First-principles data

| formula | system | functional | remark | result |
|---|---|---|---|---|
| reaction [Ru(H2O)6]²⁺ + NH2OH ⇌ [Ru(NH2OH)(H2O)5]²⁺ + H2O in aqueous solution | ligand, in any protonation state: hydroxylamine | PBE0-D3(BJ)/SMD//B3LYP-D4 with 12 explicit outer waters | the same calculation in ωB97M-V/SMD missed its lab check; the method's mean absolute error on like measurements is 2.2 log units; a structure keeps a stray imaginary mode | log10 of the stability constant at 25 °C 10.9 |
| the aqueous equilibrium [Ti(H2O)6]³⁺ + Cl⁻ ⇌ [TiCl(H2O)5]²⁺ + H2O | - | r2SCAN-D4/SMD//B3LYP-D4 with no outer waters | the same calculation in ωB97M-V/SMD missed its lab check; the method's mean absolute error on like measurements is 8.8 log units | log10 of the stability constant at 25 °C 12.7 |
| the aqueous equilibrium [IrCl5(H2O)]²⁻ + Cl⁻ ⇌ [IrCl6]³⁻ + H2O | - | LC-ωPBE-D3(BJ)/SMD//B3LYP-D4 with no outer waters | the same calculation in ωB97M-V/SMD missed its lab check; the method's mean absolute error on like measurements is 8.8 log units | log10 of the stability constant at 25 °C -0.8 |
| reaction [Zn(H2O)6]²⁺ + H3SiO4⁻ ⇌ [Zn(H3SiO4)(H2O)5]⁺ + H2O in aqueous solution | ligand, in any protonation state: silicate | PBE0-D3(BJ)/SMD//B3LYP-D4 with no outer waters | the same calculation in ωB97M-V/SMD missed its lab check; the method's mean absolute error on like measurements is 8.8 log units | log10 of the stability constant at 25 °C 9.9 |
| aqueous complexation of [Al(H2O)6]³⁺ with the dianion C2O4²⁻ yielding [Al(C2O4)(H2O)4]⁺ plus 2 H2O | ligand, in any protonation state: oxalate | PBE0-D3(BJ)/SMD//B3LYP-D4 with 12 explicit outer waters | the same calculation in ωB97M-V/SMD missed its lab check; the method's mean absolute error on like measurements is 2.2 log units | log10 of the stability constant at 25 °C 13.2 |
| aqueous-phase ligand exchange equilibrium [Ga(NH2OH)(H2O)5]³⁺ + NH2OH ⇄ [Ga(NH2OH)2(H2O)4]³⁺ + H2O | ligand, in any protonation state: hydroxylamine | ωB97M-V/SMD//B3LYP-D4 with no outer waters | this method missed its lab check; the method's mean absolute error on like measurements is 8.1 log units | log10 of the stability constant at 25 °C 5.1; standard-state reaction Gibbs free energy (25 °C) -28.9 kJ/mol |
| the aqueous equilibrium [Ag(H2O)5]⁺ + C3H3N2⁻ ⇌ [Ag(C3H4N2)(OH)] + 4 H2O | ligand, in any protonation state: pyrazole | PBE0-D3(BJ)/SMD//B3LYP-D4 with no outer waters | the same calculation in ωB97M-V/SMD missed its lab check; the method's mean absolute error on like measurements is 8.8 log units; a structure keeps a stray imaginary mode | log10 of the stability constant at 25 °C 17.2 |
| the aqueous equilibrium [Ag(H2O)5]⁺ + C2H3N3 ⇌ [Ag(C2H3N3)(H2O)2]⁺ + 3 H2O | ligand, in any protonation state: 1,2,4-triazole | DLPNO-CCSD(T)/CBS//B3LYP-D4 plus ωB97M-V/SMD solvation with no outer waters | the same calculation in ωB97M-V/SMD missed its lab check; the method's mean absolute error on like measurements is 9.5 log units; a structure keeps a stray imaginary mode | log10 of the stability constant at 25 °C 6.6 |
| the aqueous equilibrium [AuI(H2O)] + I⁻ ⇌ [AuI2]⁻ + H2O | - | r2SCAN-D4/SMD//B3LYP-D4 with 12 explicit outer waters | the same calculation in ωB97M-V/SMD missed its lab check; the method's mean absolute error on like measurements is 1.9 log units | log10 of the stability constant at 25 °C 9.8 |
| aqueous complexation of [Ru(H2O)6]³⁺ with the dianion C3H5NO2S²⁻ yielding [Ru(C3H5NO2S)(H2O)3]⁺ plus 3 H2O | ligand, in any protonation state: L-cysteinate | LC-ωPBE-D3(BJ)/SMD//B3LYP-D4 with no outer waters | the same calculation in ωB97M-V/SMD missed its lab check; the method's mean absolute error on like measurements is 8.8 log units | log10 of the stability constant at 25 °C 62.9 |
| the aqueous equilibrium [Ru(C2H7NO)(H2O)4]³⁺ + C2H7NO ⇌ [Ru(C2H7NO)2(H2O)2]³⁺ + 2 H2O | ligand, in any protonation state: ethanolamine | ωB97M-V/C-PCM//B3LYP-D4 with no outer waters | the same calculation in ωB97M-V/SMD missed its lab check | log10 of the stability constant at 25 °C 18.4 |
| [Zn(H2O)6]²⁺ + C2H4NO2⁻ = [Zn(C2H4NO2)(H2O)4]⁺ + 2 H2O (aqueous) | ligand, in any protonation state: glycinate | LC-ωPBE-D3(BJ)/SMD//B3LYP-D4 with no outer waters | the same calculation in ωB97M-V/SMD missed its lab check; the method's mean absolute error on like measurements is 8.8 log units | log10 of the stability constant at 25 °C 14.0 |